{"formula": "Pd7Ni", "sg": "Fm-3m", "xc": "r²SCAN", "unit-cell edge length a [Å]": 7.744}
{"formula": "Ta7VC8", "sg": "P-1", "case": "B substituting for C (site 4 of 4), 1 in 16", "xc": "HSE", "substitution energy E_sub [eV]": -0.07}
{"formula": "Ti4Ru5Ge", "sg": "P4/mmm", "xc": "HISS", "computed energy gap [eV]": 0.00}
{"formula": "monoclinic Cd3Hg2Se5", "sg": "Cm", "xc": "HSE", "unit-cell edge length a [Å]": 14.43, "lattice constant b [Å]": 13.07, "c lattice constant [Å]": 10.66}
{"formula": "orthorhombic MgZnCd2O4", "sg": "Pmmm", "xc": "r²SCAN", "computed energy gap [eV]": 0.54}
{"formula": "HoH2O2Cl", "sg": "P21/m", "xc": "SevenNet-l3i5 (machine-learned potential)", "E_form [eV atom⁻¹]": -2.10}
{"formula": "tetragonal Zr4PtCu", "sg": "P4/mmm", "xc": "r²SCAN", "volume per atom [A^3/atom]": 19.7}
{"formula": "(110) tetragonal Co2PtNi2 surface", "sg": "I4/mmm", "case": "film thickness 3.6 Å", "xc": "PET-OMat-S (machine-learned potential)", "surface energy γ [J/m2]": 2.21}